Computed values

| compound | symmetry | case | theory | remark | result |
|---|---|---|---|---|---|
| Ca4MgAu | F-43m | Cu substituting for Mg, 1 in 4 | BEEF-vdW | - | DOS within ~0.4 eV of EF 0.926 states/eV per atom |
| γ2-Mn5Al8 | R3m | antimony-for-aluminum substitution (next to 7 Al and 5 Mn), 1 in 16 | HSE06 hybrid DFT | - | DOS within ~0.4 eV of EF 0.358 states/eV per atom; spin polarization near EF -17.70 %; net spin magnetisation per cell 32.8 μB; largest on-site spin moment 3.674 μB |
| MgAgZn2Se4 | I-42m | neutral argon interstitial defect, 32-atom cell | TM | doubtful: the cells may differ in a second way, such as a distortion that only some of them made, so their differences needn't come from the stated change | DOS within ~0.4 eV of EF 0.357 states/eV per atom |
| TiCu2Al | Fm-3m | Ag substituting for Cu, 1 in 16 | r2SCAN+rVV10 | - | DOS within ~0.4 eV of EF 0.406 states/eV per atom |
| CrTi2ZrN4 | I4/mmm | neutral Cr vacancy, 32-atom cell | DFT (PBEsol) | - | DOS within ~0.4 eV of EF 0.396 states/eV per atom; spin polarization near EF 11.15 %; net spin magnetisation per cell 6.798 μB; largest on-site spin moment 2.060 μB |
| Ca3Pt6PdB2 | C2/m | aluminum-for-platinum substitution, 1 in 18 | DFT (PBEsol) | - | DOS within ~0.4 eV of EF 0.299 states/eV per atom |
| MgLa6Sn | P4/mmm | - | r2SCAN meta-GGA | - | DOS within ~0.4 eV of EF 1.273 states/eV per atom |
| Nb2CN | P-6m2 | neutral nitrogen-on-carbon antisite, 32-atom cell | PBEsol+D3(BJ)-ATM | - | DOS within ~0.4 eV of EF 0.367 states/eV per atom |
| Pd5Au2Ag | Pbam | neutral silver-on-gold antisite, 32-atom cell | WC | - | DOS within ~0.4 eV of EF 1.077 states/eV per atom |
| IrCu2Al9 | P4/mmm | - | r2SCAN+SOC | - | DOS within ~0.4 eV of EF 0.317 states/eV per atom |
| TaMoSi | P-62m | antimony-for-silicon substitution (6-fold site), 1 in 9 | mBEEF | - | DOS within ~0.4 eV of EF 0.347 states/eV per atom |
| Ta2MoAlN2 | P21/m | neutral N vacancy (next to 1 Mo and 5 Ta), 24-atom cell | r2SCAN meta-GGA | - | DOS within ~0.4 eV of EF 0.353 states/eV per atom |
| Ti2RuAl3 | P63/mmc | neutral aluminum vacancy, 36-atom cell | rev-vdW-DF2 | - | DOS within ~0.4 eV of EF 0.958 states/eV per atom |
| V6Cr5Al | C2/m | titanium-for-vanadium substitution (next to 1 Al, 7 Cr and 6 V), 1 in 12 | DFT-LDA | - | DOS within ~0.4 eV of EF 0.971 states/eV per atom |
| TiSn2TaSe8 | C2/m | neutral Sn-on-Se antisite (site 3 of 4), 24-atom cell | rVV10 | - | DOS within ~0.4 eV of EF 0.461 states/eV per atom |
| Y4As2PSb | Cmmm | - | DFT (PBEsol) | - | DOS within ~0.4 eV of EF 0.155 states/eV per atom; excess enthalpy over a mechanical mixture of Cmmm Y4As3Sb and Cmmm Y4P3Sb -8.794 meV atom⁻¹ |
| Sc4RuCu2Ga | R-3m | - | TM | - | DOS within ~0.4 eV of EF 0.602 states/eV per atom |
| YHfSb | P4/nmm | neutral hafnium vacancy, 24-atom cell | HSE06 hybrid DFT | - | DOS within ~0.4 eV of EF 0.566 states/eV per atom |
| RhNiPt3 | Cm | - | r2SCAN meta-GGA | doubtful: the average over energy may be far from the value at the Fermi level itself, and can even change the other way | DOS within ~0.4 eV of EF 1.192 states/eV per atom |
| V3Mo5N8 | P2/m | neutral Mo vacancy (site 1 of 4), 32-atom cell | r2SCAN+SOC | - | DOS within ~0.4 eV of EF 0.405 states/eV per atom |
| Ba9BiAs2O3 | P-3m1 | - | DFT (PBEsol) | - | DOS within ~0.4 eV of EF 0.494 states/eV per atom |
| Ba2IrCuS5O | Cm | - | N12 | doubtful | DOS within ~0.4 eV of EF 0.524 states/eV per atom |
| CoNiCuSi | F-43m | Ir substituting for Co, 1 in 8 | r2SCAN meta-GGA | - | DOS within ~0.4 eV of EF 0.485 states/eV per atom; spin polarization near EF -15.53 % |
| 1T-SiTe2 | P-3m1 | As substituting for Te, 1 in 36 | HISS | doubtful | DOS within ~0.4 eV of EF 0.260 states/eV per atom |
| IrNi3CuAl5 | P4mm | - | r2SCAN+rVV10 | - | DOS within ~0.4 eV of EF 0.317 states/eV per atom |
| Ag3Zn3Al | P63/m | - | r2SCAN meta-GGA | - | DOS within ~0.4 eV of EF 0.235 states/eV per atom |
| SnGe4Si | Pm | neutral tin vacancy (next to 4 Ge), 24-atom cell | r2SCAN meta-GGA | - | DOS within ~0.4 eV of EF 0.156 states/eV per atom |
| Ti3Al7 | P-1 | gallium-for-aluminum substitution (site 3 of 4), 1 in 21 | r2SCAN+SOC | - | DOS within ~0.4 eV of EF 0.435 states/eV per atom |
| Au6Cu2Ga | C2/m | neutral gold-on-gallium antisite, 36-atom cell | DFT-LDA | - | DOS within ~0.4 eV of EF 0.284 states/eV per atom |
| BaRh2Zn2 | I4/mmm | neutral rhodium vacancy, 25-atom cell | r2SCAN meta-GGA | - | DOS within ~0.4 eV of EF 0.384 states/eV per atom |
| V3Rh5 | Amm2 | neutral vanadium-on-rhodium antisite (site 3 of 3), 32-atom cell | optB88-vdW | - | DOS within ~0.4 eV of EF 1.085 states/eV per atom |
| NbS (niobium monosulfide) | P3m1 | lutetium-for-niobium substitution, 1 in 18 | TM | - | DOS within ~0.4 eV of EF 0.610 states/eV per atom |